Computed values

DFT-PBEsol run on Mo (Im-3m), Rh on Mo's site at the 1/2⟨111⟩ edge dislocation, Burgers vector 1/2⟨111⟩, line along ⟨112⟩, glide plane (110), one defect per 7.7 Å of line finished: distance from Rh to its nearest atom (in the bulk) = 2.75 Å, Löwdin charge of Rh (in the bulk) = 0.17 e
PBE0-D3(BJ)//ωB97X-D3(BJ) run on gas-phase ion-pair formation e⁻ + Ni(CO)3(py) → Ni(CO)3⁻ + pyridine⁺ + e⁻, py: pyridine (remark: not checked against measurements; the double hybrid and the other functionals disagree) finished: thermochemical threshold energy at 0 K = 8.46 eV
DD-r2SCAN run on β-trisilicon tetranitride (P63/m), arsenic at the nitrogen position (As_N), N site, CN = 3 (Si), d_avg = 1.74 Å, M = 1 μB (q = +1), 0 μB (q = 0), metastable at q = +1 (remark: one charge is never the lowest (negative U)) finished: transition level above valence band (+1/0) = 1.33 eV, transition level below conduction band (+1/0) = 5.62 eV
rev-vdW-DF2 run on reaction AlCpI* → AlI* + (Cp)* on Al/Ni-terminated NiAl(110) (remark: the saddle has no imaginary mode on a rigid slab) finished: Al-C distance in the transition state (breaking bond) = 3.59 Å, net Bader charge on the adsorbate in the transition state = -0.44 e, zero-point correction to the forward barrier = -0.05 eV
HISS run on O vacancy near the interface in Hf0.5Zr0.5O2/SiO2/Si(001), 0.9 Å into the amorphous Hf0.5Zr0.5O2 from interface 3, the second interface of SiO2 with Hf0.5Zr0.5O2, at a site bonded to 1 Si + 2 Zr (remark: one site in one model; one charge is only metastable; the glass itself may hold the carrier; the same calculation in HSE06 missed its lab check) finished: transition level above valence band of Si (+1/0) = -0.08 eV, transition level above valence band of Si (0/-1) = 1.55 eV
CCSD(T)//ωB97X-D3(BJ) run on gas-phase dissociative electron attachment e⁻ + GaH2Et → GaHEt⁻ + H (remark: not checked against measurements) finished: thermochemical threshold energy at 0 K = 2.31 eV
ωB97M-V//ωB97X-D3(BJ) run on gas-phase dissociation ZnEt(NEtMe)⁺ → Zn(NEtMe)⁺ + C2H5 (remark: not checked against measurements) finished: dissociation energy at 0 K = 3.00 eV
PBEsol ΔSCF on r2SCAN+rVV10 geometries run on amorphous SiO2 with 4.1 OH per nm², C atom (in C8H20HfO4; bonded to 3 H and C; C-C 1.51 Å) of reacted Hf(OEt)4 (split into C6H15HfO3 (on O) and C2H5O (on Si)), coverage 0.34 per nm² (remark: not checked against measurements; one small patch, and a learned potential made the glass; the surface is metastable, as it has a lower form; other products may be lower) finished: core-level C 1s binding-energy shift (relative to C bonded to 3 H and C in gaseous Hf(OEt)4) = 0.35 eV
optB88-vdW//r2SCAN+rVV10 run on Si(100)-(2×1):H with one H per dimer atom, reaction Mo(PhEt)2 → Mo(PhEt)* + PhEt (with further changes of bonds; Mo(PhEt)2 = bis(ethylbenzene)molybdenum), 1.18 nm² of surface per supercell (remark: r2SCAN+rVV10 missed its lab check on barriers; a lower path may exist; an electron probably moves on adsorption; crowded by its periodic images; from a constrained structure, not a true saddle) finished: activation barrier (from the adsorbed state) = 1.96 eV
r2SCAN with HSE06 band edges run on ScAl7N8 (Cm), lanthanum at the aluminum position (La_Al), ordered alloy, Wyckoff position 2a, coordinated by 4 N at an average distance of 1.91 Å (remark: less sure for a partly filled d or f shell; a charge may not be stable; the host's gap may be too narrow) finished: transition level above valence band (0/-1) = 5.28 eV, transition level below conduction band (0/-1) = 0.06 eV
harmonic transition-state theory on optB88-vdW//rev-vdW-DF2 run on CH3C(CH2)CH2(a) → CH3C(CH)CH2(a) + H(a) on the Al-terminated (110) face of Al3Ta (remark: the same calculation in rev-vdW-DF2 missed its lab check on barriers) finished: log10 of the forward rate constant in s⁻¹ (200 °C) = -0.7, log10 of the forward rate constant in s⁻¹ (300 °C) = 1.7, log10 of the forward rate constant in s⁻¹ (400 °C) = 3.5
DFT-r2SCAN run on amorphous In2O3, In atom (bonded to 6 O; to 5 O without the defect; 3.29 Å from the defect) at interstitial H (charge -1; as a hydroxyl; nearest metals In at 2.6 Å, In at 2.7 Å, In at 2.7 Å, In at 2.8 Å and In at 2.9 Å) (remark: such values missed their lab check, which had only other elements; a learned potential made the glass; it may ionize in a larger cell; metals trap two of the electrons, and in HSE06 such forms are almost never as stable as charge +1) finished: quadrupole coupling C_Q of ¹¹⁵In = -77 MHz, field-gradient asymmetry η = 0.55
HSE06 on r2SCAN geometries run on non-crystalline InGaZnO4, O atom (bonded to 1 In, 1 Ga and 2 Zn; 2.95 Å from the defect) at an O vacancy holding two H (charge 0; as two H on metals; the missing O was bonded to 1 In and 2 Ga; nearest metals Ga at 2.0 Å, Ga at 2.0 Å, In at 2.4 Å, Zn at 2.9 Å and Zn at 3.0 Å) (remark: such values missed their lab check; a learned potential made the glass) finished: quadrupole coupling C_Q of ¹⁷O = -2.52 MHz
DFT-PBEsol run on metallic rhodium (Rh) (Fm-3m), interstitial N at the 60° dislocation with Burgers vector b = 1/2⟨110⟩, dislocation with b = 1/2⟨110⟩ lying along ⟨110⟩ in the (111) slip plane, defect–image distance 8.0 Å along the line finished: distance from N to its nearest atom (at the core) = 1.88 Å, Löwdin charge of N (at the core) = -0.50 e, distance of its best site from the core's centre = 4.1 Å, excess Voronoi volume of its best site in the clean core = 5.1 %
HISS run on V_O + 2 F near the a-SiO2/a-InGaZnO4 interface, d_int = 0.7 Å (in a-InGaZnO4, from interface #2) (remark: one site in one model; a lower structure may be missing; not checked against measurements) finished: binding energy (positive if bound) relative to 2 free F atoms (Fermi level at the VBM of amorphous InGaZnO4) = 2.96 eV, binding energy (positive if bound) relative to 2 free F atoms (Fermi level at mid-gap of amorphous InGaZnO4) = 6.52 eV, binding energy (positive if bound) relative to 2 free F atoms (Fermi level at the CBM of amorphous InGaZnO4) = 10.07 eV
transition-state theory on optB88-vdW//r2SCAN+rVV10 run on bare TiN(100) slab, reaction [C4H10O3P]* + Mo(PhEt)2 → [C4H10O3P]Mo(PhEt)* + PhEt (Mo(PhEt)2 = bis(ethylbenzene)molybdenum) at a full inhibitor layer of butylphosphonic acid (bound by BuPO3H2 → PC4H10O3* + ½ H2; 5.6 per nm²), less one molecule per cell,, supercell area 1.78 nm², p_gas = 10 Pa (remark: not checked against measurements; from a constrained structure, not a true saddle; its electronic state is in doubt; the final products' energy is unknown; with estimated vibrations) finished: log10 of the net rate per site in s⁻¹, ignoring competing reactions (150 °C) = -57.6, log10 of the net rate per site in s⁻¹, ignoring competing reactions (250 °C) = -47.0, log10 of the net rate per site in s⁻¹, ignoring competing reactions (350 °C) = -39.7
HSE06 + Boltzmann transport with a constant mean free path run on MgRh6As4 (P-6m2), crystal structure from r2SCAN (remark: the same calculation in r2SCAN missed its lab check) finished: ordinary weak-field Hall coefficient at 295 K (negative if electron-like) (field along a) = 1.63 ×10⁻¹⁰ m³/C, ordinary weak-field Hall coefficient at 295 K (negative if electron-like) (field along c) = 8.50 ×10⁻¹⁰ m³/C, ordinary weak-field Hall coefficient at 295 K (negative if electron-like) (averaged over directions) = 3.92 ×10⁻¹⁰ m³/C
RPBE//r2SCAN+rVV10 run on (100) face of β-ZrF4, reaction Zr(acac)* + 3 F* → Zr vacancy + ZrF3(acac)(g) at a top Zr atom (originally bonded to 6 F), periodic surface cell, 1.54 nm² in area (remark: not checked against measurements) finished: desorption energy of the etch product = 0.73 eV
ωB97M-V//ωB97X-D3(BJ) run on electron-induced loss of a singly charged hydrogen cation from gas-phase SiHI2 leaving neutral SiI2 and 2 free electrons (remark: not checked against measurements) finished: thermochemical threshold energy at 0 K = 15.46 eV
transition-state theory on optB88-vdW//r2SCAN+rVV10 run on Ru(0001) (clean surface), reaction [C5H14NSi]* + AlMe3 → Me* + [C5H14NSi]AlMe2* (AlMe3 = trimethylaluminium) at a full inhibitor layer of (dimethylamino)trimethylsilane (bound by SiMe3(NMe2) → SiC5H14N* + ½ H2; 1.9 per nm²), supercell area 1.57 nm², p_gas = 10 Pa (remark: not checked against measurements; an unconfirmed saddle; with estimated vibrations) finished: log10 of the rate constant of the reaction from the adsorbed state in s⁻¹ (250 °C) = -1.6
r2SCAN on r2SCAN+rVV10 geometries run on Ge(100)-p(2×2) (clean, buckled dimers), Si atom (in H8NSi3; bonded to 2 H and N, and to Ge of the surface) of reacted trisilylamine (split into H8NSi3 (on Ge) and H (on Ge)), adsorbed at a surface density of 0.78 × 10¹⁴ per cm² (remark: other products may be lower) finished: Bader charge of Si (ground state) = 2.18 e, Bader charge of Si (with the core hole, counting its charge) = 1.43 e, adsorbate's gain of Bader electrons with the core hole (which overstates the charge transfer) = 0.74
scalar-relativistic r2SCAN run on two-atom system of uncharged S and Cr in free space, lowest-energy state found, separate α and β spatial orbitals finished: expectation value of S² (0.2 Å apart) = 2.02, expectation value of S² (0.25 Å apart) = 0.00, expectation value of S² (0.3 Å apart) = 0.00, expectation value of S² (0.35 Å apart) = 0.00, expectation value of S² (0.4 Å apart) = 2.00, expectation value of S² (0.45 Å apart) = 2.01
ωB97M-V//ωB97X-D3(BJ) run on gas-phase dissociation Zn(allyl)Cl⁺ → Zn(allyl) + Cl⁺ (remark: not checked against measurements) finished: dissociation energy at 0 K = 9.00 eV
DD-PBE0 + transition-state theory with r2SCAN prefactors run on interstitial H in amorphous In-Zn oxide (In:Zn = 2:1), 168-atom sample no. 5 (remark: a learned potential made the glass; the activation energy is too high, to judge by measurements) finished: activation energy of the defect's diffusivity (charge +1, 100 to 400 °C) = 1.35 eV, log10 of the diffusivity's Arrhenius prefactor in cm²/s (charge +1, 100 to 400 °C) = -1.1